## gaseous SbF2⁺, singlet, cation of: antimony difluoride
ωB97X-D3(BJ) results
zero-point energy: 0.107 eV